Crystal	Space group	System	Theory	Result
Cd2Zn4S3Se3	P3m1, no. 156	+1% biaxial strain in the (10-10) plane	PET-OMAD-S (machine-learned potential)	volume 22.8 Å³ per atom
wurtzite BeO	P63mc	-2.25% uniaxial strain along [0001], other dimensions held	DFT (r2SCAN)	mean distance to the nearest neighbour 1.627 Å; shortest distance from O to its first shell of neighbours 1.627 Å; longest distance from O to its first shell of neighbours 1.638 Å